{"compound": "ScSbO4", "space_group": "I4_1/a, No. 88", "method": "MACE-MPA-0 (machine-learned potential)", "volume [Å³/atom]": 12}
{"compound": "InGeGaTe3", "space_group": "Fmm2, No. 42", "method": "r²SCAN", "volume [Å³/atom]": 28}